Calculated properties

1. HCOOH(ads) → CHOH(ads) + O(ads) on Ru(0001) at a CH2CHCHCH2 precoverage of 2.0 nm⁻², cell cross-section 1.02 nm^2: r2SCAN+rVV10//rev-vdW-DF2 (remark: the same calculation in rev-vdW-DF2 missed its lab check on clean surfaces' barriers; an adsorbed state may be short-lived) reverse activation barrier from the separately adsorbed products 1.28 eV
2. HCOOH* → HCO* + OH* on iridium(211) with a preadsorbed acac layer of 1.6 acac per nm², 1.82 nm² cell, acac: acetylacetonate: r2SCAN+rVV10//rev-vdW-DF2 (remark: the same calculation in rev-vdW-DF2 missed its lab check on clean surfaces' barriers; the layer has a lower arrangement that the search missed; counts from the reactant's rearranged layer; the top may be too high, as its layer is in a higher form than the reactant's; the search may have missed a lower arrangement of the layer) reverse activation barrier from the separately adsorbed products 1.67 eV
3. SiH2I2* dissociation into SiHI2* and H* on Si-terminated Mo3Si(110) with 7.4 preadsorbed Br atoms per nm², cell cross-section 1.35 nm^2: optB88-vdW//rev-vdW-DF2 (remark: the same calculation in rev-vdW-DF2 missed its lab check on clean surfaces' barriers; the layer rearranges into a higher form than its reference, and a lower one may exist; an adsorbed state may be short-lived; only an estimate, as no saddle converged) reverse activation barrier from the separately adsorbed products 0.24 eV
4. the reaction HCOOH* → HCO* + OH* on Rh(211) precovered with 1.7 (MeCp) per nm², 1.78 nm² cell: RPBE//rev-vdW-DF2 (remark: the layer rearranges into a lower form than its reference; the layer has a lower arrangement that the search missed) reverse activation barrier from the separately adsorbed products 1.08 eV
5. decomposition of AlH(CH3)2* to Al(CH3)2* + H* over Al/Co-terminated CoAl(110) in the presence of coadsorbed CH3 (6.6 nm⁻²), cell cross-section 0.91 nm^2: RPBE//rev-vdW-DF2 (remark: the layer rearranges into a higher form than its reference, and a lower one may exist; an adsorbed state may be short-lived) reverse activation barrier from the separately adsorbed products 0.03 eV
6. NiCl2* → NiCl* + Cl* on H-precovered Al/Ni-terminated NiAl(110) (12.8 H/nm²), cell cross-section 0.94 nm^2: r2SCAN+rVV10//rev-vdW-DF2 (remark: the same calculation in rev-vdW-DF2 missed its lab check on clean surfaces' barriers; the barrier may be too high, as the path starts above the reactants' lowest state; the saddle has no imaginary mode on a rigid slab; the layer rearranges into a higher form than its reference, and a lower one may exist) reverse activation barrier from the separately adsorbed products 0.71 eV, TS energy vs. gas-phase reactant -2.26 eV, ΔΔE_TS (covered − clean, each vs. gas phase) 0.30 eV
7. the reaction SiH3Cl* → SiH2Cl* + H* on Co/Si-terminated CoSi(100) precovered with 3.4 CH2CHCH2 per nm², 1.17 nm² cell: rev-vdW-DF2 (remark: this method missed its lab check on clean surfaces' barriers; the layer rearranges into a higher form than its reference, and a lower one may exist) reverse activation barrier from the separately adsorbed products 0.66 eV, TS energy vs. gas-phase reactant -0.78 eV, ΔΔE_TS (covered − clean, each vs. gas phase) 0.44 eV
8. reaction H2* + Cl* → HCl* + H* on Si-terminated PtSi(011) (axes b < a < c) precovered with 6.3 Cl per nm², cell cross-section 1.58 nm^2: rev-vdW-DF2 (remark: this method missed its lab check on clean surfaces' barriers; the surface itself rearranges) reverse activation barrier from the separately adsorbed products 0.74 eV
9. reaction SiH3CH3* → SiH2CH3* + H* on Si-terminated CoSi2(111) precovered with 2.7 Me-amd per nm², 1.49 nm² cell, Me-amd: N,N'-dimethylacetamidinate: r2SCAN+rVV10//rev-vdW-DF2 (remark: the same calculation in rev-vdW-DF2 missed its lab check on clean surfaces' barriers; an adsorbed state may be short-lived; the layer rearranges into a lower form than its reference; the layer has a lower arrangement that the search missed; counts from the reactant's rearranged layer; the top may be too high, as its layer is in a higher form than the reactant's) reverse activation barrier from the separately adsorbed products 1.54 eV
10. reaction SiH2I2* → SiHI2* + H* on Ru/Si-terminated CsCl-type RuSi(110) precovered with 5.1 I per nm², cell cross-section 0.97 nm^2: r2SCAN+rVV10//rev-vdW-DF2 (remark: the same calculation in rev-vdW-DF2 missed its lab check on clean surfaces' barriers; the layer rearranges into a higher form than its reference, and a lower one may exist) reverse activation barrier from the separately adsorbed products 0.56 eV
11. Si2H6* splitting into 2 SiH3* on Si-terminated TaSi2(10-12) precovered with 9.2 Cl per nm², cell cross-section 1.53 nm^2: optB88-vdW//rev-vdW-DF2 (remark: the same calculation in rev-vdW-DF2 missed its lab check on clean surfaces' barriers; the surface itself rearranges; the layer rearranges into a higher form than its reference, and a lower one may exist; the layer has a lower arrangement that the search missed; counts from the reactant's rearranged layer; the top may be too high, as its layer is in a higher form than the reactant's; may include a further rebuilding of the surface; the layer is metastable; only an estimate, as no saddle converged) reverse activation barrier from the separately adsorbed products 1.27 eV
12. Ir(CO)* dissociation to Ir* + CO* on the Si-terminated (011) surface of IrSi, axes ordered b < a < c, with a precoverage of 15.3 Si per nm², cell cross-section 1.57 nm^2: RPBE//rev-vdW-DF2 (remark: the surface itself rearranges; an adsorbed state may be short-lived; the barrier may be far too high, as the path may not begin at the reactant's lowest pose; the layer is metastable; only an estimate, as no saddle converged; the top lies below the separated reactants or products) reverse activation barrier from the separately adsorbed products -0.38 eV